Simulation summary

[BEEF-vdW] Al3Cu2Ru(110) (P4/mmm, tetragonal), 12.8 Å thick layer: DOS near EF (about ±0.2 eV) = 0.314 states/eV per atom
[HSEsol] Sn2In4Au3(100) (I-4m2, tetragonal), 9.3 Å thick layer: DOS near EF (about ±0.2 eV) = 0.341 states/eV per atom
[GGA-PBEsol] Ni3Pd2GeSi3(010) (Amm2, orthorhombic), 5.4 Å thick layer: DOS near EF (about ±0.2 eV) = 0.668 states/eV per atom
[HSEsol] ScTiSi, (001) film, about 7 Å thick (on the ordered crystal's own axes), with Zr for the outermost Sc (remark: doubtful): DOS near EF (about ±0.2 eV) = 0.418 states/eV per atom
[HSE] BiSn5Mg6(001) (Immm, orthorhombic), 7.2 Å thick layer (remark: doubtful): DOS near EF (about ±0.2 eV) = 0.366 states/eV per atom
[GGA-PBEsol] GaCoZr (P-62m, hexagonal): DOS near EF (about ±0.2 eV) = 0.693 states/eV per atom
[HSE03] HfSc4N4(10-11) (R-3m, rhombohedral), 8.2 Å thick layer: DOS near EF (about ±0.2 eV) = 0.279 states/eV per atom
[GGA-PBEsol] IrIn2O6 (P42/mnm), (001) surface, 4.9 Å film: DOS near EF (about ±0.2 eV) = 0.703 states/eV per atom, max. atomic spin moment ms = 0.000 μ_B